Simulation summary

Within r2SCAN+rVV10, Zn5SSe3Te (R3m, no. 160) is found to have an electron effective mass m* of 0.14 m_0.
YGaF6 (Fm-3m) was studied in DFT-PBEsol, where its electron effective mass m* equals 0.61 m_0.
Within DFT-PBEsol, FrPbF3 (R3c) is found to have an electron effective mass m* of 0.75 m_0.
NaAgLi2ZrO4 (Cm, no. 8) was studied in DFT-PBEsol, where its electron effective mass m* equals 0.57 m_0.
Within TASK, AgCuZnSiTe4 (I-4) (remark: doubtful) is found to have an electron effective mass m* of 0.32 m_0.
CsLaPbF6 (P3) was studied in r2SCAN+rVV10 (remark: doubtful), where its electron effective mass m* equals 1.57 m_0.
InGa5ScP7 (R3m, no. 160) was studied in SG4, where its electron effective mass m* equals 1.14 m_0.
Within HSE06+D3(BJ), Sc3HF2Br3I3 (Cm, no. 8) (remark: doubtful) is found to have an electron effective mass m* of 0.97 m_0.
Within HSE06+D3(BJ), TiZr2S3Se3 (P3m1, no. 156) is found to have an electron effective mass m* of 0.53 m_0.
Pb2CdS3 (P-3m1, no. 164) was studied in DFT-r2SCAN, where its electron effective mass m* equals 0.28 m_0.
Ga3AlP2Sb2 (Pmm2, no. 25) was studied in DFT-PBEsol (remark: doubtful: the gap is so narrow that the bands may be inverted), where its electron effective mass m* equals 0.06 m_0.
Within DFT-r2SCAN, Rb2BaSrSb2 (P-4m2, no. 115) is found to have an electron effective mass m* of 0.23 m_0.
Cs2Rb2BeAs2 (R-3m, no. 166) was studied in BEEF-vdW, where its electron effective mass m* equals 0.27 m_0.
Ba3SrAu2O4I2 (Cm, no. 8) was studied in DFT-PBEsol (remark: doubtful), where its electron effective mass m* equals 0.60 m_0.
ordered In1.5Ga0.5Te5 (Cm, no. 8) was studied in r2SCAN+D3(BJ), where its electron effective mass m* equals 0.26 m_0.
YSc2In3S6 (C2/m, no. 12) was studied in DFT-PBEsol (remark: doubtful), where its electron effective mass m* equals 1.00 m_0.
Within DFT-PBEsol, YInCu2O4 (P-6m2, no. 187) (2:2 superlattice) is found to have an electron effective mass m* of 0.59 m_0.
Rb5HBr3F (Cm, no. 8) was studied in DFT-HSE06, where its electron effective mass m* equals 0.78 m_0.
GaNbO4 (I-4m2, no. 119) was studied in DFT-PBEsol (remark: doubtful), where its electron effective mass m* equals 0.53 m_0.
Within DFT-r2SCAN, RbNiBiF6 (P3) (remark: doubtful) is found to have an electron effective mass m* of 4.25 m_0.
SrCaAlTaO6 (F-43m) was studied in DFT-PBEsol, where its electron effective mass m* equals 0.75 m_0.
CsGeSbBr6 (P312, no. 149) was studied in DFT-PBEsol, where its electron effective mass m* equals 0.62 m_0.
Mg2HfTiO6 (R3, no. 146) was studied in mBJ (remark: doubtful), where its electron effective mass m* equals 7.18 m_0.
CaSn2N2 (R-3m, no. 166) was studied in rev-vdW-DF2, where its electron effective mass m* equals 1.22 m_0.
Mg4BiSbN6 (Cm) was studied in r2SCAN+D3(BJ), where its electron effective mass m* equals 0.23 m_0.
Li2ScBiTe4 (P2/m) was studied in optB88-vdW (remark: doubtful), where its electron effective mass m* equals 0.66 m_0.
Ca4P2IBr (P2/m) was studied in MN15-L (remark: doubtful), where its electron effective mass m* equals 0.45 m_0.
Within WC, Na3SeO4F (P-43m, no. 215) is found to have an electron effective mass m* of 0.59 m_0.
Within vdW-DF3-opt2, Ti2Ni2InBi (I-42d) (remark: doubtful) is found to have an electron effective mass m* of 0.78 m_0.
BaMgTe2 (R3m) was studied in DFT-r2SCAN (remark: doubtful), where its electron effective mass m* equals 0.60 m_0.
Cs4RbCuO2Te (P4/mmm) was studied in mBEEF, where its electron effective mass m* equals 0.60 m_0.
Cd3PbSe4 (R3m, no. 160) was studied in DFT-r2SCAN, where its electron effective mass m* equals 0.24 m_0.